Computed values

We ran HSEsol on gold at the platinum position (9-fold site) in tetragonal LaPt₃B in P4mm, no. 99 (dopant: Au, 5.56%) and found that its DOS within ~0.4 eV of EF is 0.198 states/eV per atom.
When TiMoSe3Te in P3m1 is calculated with HSE06+D3(BJ), the DOS within ~0.4 eV of EF is 0.226 states/eV per atom.
We ran r2SCAN on tetragonal RuNi₈ in I4/mmm, no. 139 and found that its DOS within ~0.4 eV of EF is 0.978 states/eV per atom, its spin polarization ratio near the Fermi energy is -57.50 % and its largest on-site spin moment is 1.604 μB.
We ran HSE12s on orthorhombic YLu₂Sc₃Pd₆ in Immm, no. 71 and found that its DOS within ~0.4 eV of EF is 0.515 states/eV per atom and its enthalpy of mixing ΔH_mix from the Fm3̄m end members YScPd₂ and LuScPd₂ is 0.601 meV per atom.
We ran PBEsol on a neutral Pt vacancy in PtAu4Ag in Cmmm (36-atom cell) and found that its DOS within ~0.4 eV of EF is 0.315 states/eV per atom.
We ran PBEsol on Sn substituting for Ir in Ca5Ir3O12 in P-62m (1 in 6) and found that its DOS within ~0.4 eV of EF is 0.525 states/eV per atom.
We ran HSE12s on a neutral calcium-site vacancy (site 2 of 3) in monoclinic SrCa₅Ag₆ in P2/m, no. 10 (cell size N_atoms = 24) and found that its DOS within ~0.4 eV of EF is 0.499 states/eV per atom.
When a neutral V-on-Te antisite in a sheet of Hf2VS4Te2 (27-atom cell) is calculated with HSE06, the DOS within ~0.4 eV of EF is 0.112 states/eV per atom, the spin polarization ratio near the Fermi energy is 58.95 %, the cell spin magnetic moment is 10.5 μB and the largest on-site spin moment is 2.917 μB.
When TiPdGe in P31m is calculated with HSE06, the DOS within ~0.4 eV of EF is 0.346 states/eV per atom.
When a neutral iridium-on-copper antisite defect in orthorhombic Ir₂NiCu₂Al₃ in Cmm2, no. 35 (cell size N_atoms = 32) is calculated with HSEsol, the DOS within ~0.4 eV of EF is 0.333 states/eV per atom.
We ran HSE06 on phosphorus at the selenium position in a sheet of Ta₂BSe₂ (1-in-14 replacement) and found that its DOS within ~0.4 eV of EF is 0.263 states/eV per atom.
When hexagonal YScB₄ in P6/mmm, no. 191 is calculated with LDA, the DOS within ~0.4 eV of EF is 0.323 states/eV per atom.
When bismuth at the molybdenum position in hexagonal MoVS₂Se₂ in P6̄m2, no. 187 (1-in-4 replacement) is calculated with LDA, the DOS within ~0.4 eV of EF is 0.700 states/eV per atom, the spin polarization ratio near the Fermi energy is -8.12 %, the cell spin magnetic moment is 1.996 μB and the largest on-site spin moment is 0.483 μB.
We ran HSE12 on a neutral gold-on-aluminum antisite defect in trigonal LaAu₂AgAl₂ in P3̄m1, no. 164 (cell size N_atoms = 24) and found that its DOS within ~0.4 eV of EF is 0.363 states/eV per atom.
We ran HSE06 on TiNb2Mo4Al in R-3m and found that its DOS within ~0.4 eV of EF is 0.745 states/eV per atom.
When Fe6Ni8AlGa in Cmmm is calculated with HISS (remark: doubtful: the cells may be in different spin or electronic states, so their differences needn't come from the stated change), the DOS within ~0.4 eV of EF is 0.303 states/eV per atom, the spin polarization ratio near the Fermi energy is -29.94 % and the largest on-site spin moment is 3.346 μB.
When tetragonal Hf₂Ge in I4/mcm, no. 140 is calculated with PBEsol (remark: doubtful), the DOS within ~0.4 eV of EF is 0.422 states/eV per atom.
When tetragonal Ti₅CN₄ in I4/mmm, no. 139 is calculated with PBEsol, the DOS within ~0.4 eV of EF is 0.380 states/eV per atom.
When Al substituting for Sb in Sc10Sn3Sb3 in P31m (1 in 9) is calculated with HSE06, the DOS within ~0.4 eV of EF is 0.525 states/eV per atom.
We ran SG4 on lead at the gallium position in hexagonal SrAg₃Ga₂ in P6/mmm, no. 191 (1-in-12 replacement) and found that its DOS within ~0.4 eV of EF is 0.453 states/eV per atom.
When aluminum at the tin position (site 1 of 3) in orthorhombic La₂Pd₃ZnSn₄ in C222, no. 21 (1-in-12 replacement) is calculated with HSE06, the DOS within ~0.4 eV of EF is 0.340 states/eV per atom.
When VIn15 in C2 (far pair) is calculated with PBEsol, the DOS within ~0.4 eV of EF is 0.540 states/eV per atom, the spin polarization ratio near the Fermi energy is 10.93 %, the cell spin magnetic moment is 5.569 μB and the largest on-site spin moment is 2.642 μB.
We ran r2SCAN+D3(BJ) on selenium at the sulfur position (site 2 of 7) in trigonal TiSn₃S₇Te in P3m1, no. 156 (1-in-21 replacement) and found that its DOS within ~0.4 eV of EF is 0.273 states/eV per atom.
We ran PBEsol on silicon at the germanium position (site 1 of 3) in tetragonal Rh₅Ge₇ in I4mm, no. 107 (1-in-21 replacement) and found that its DOS within ~0.4 eV of EF is 0.412 states/eV per atom.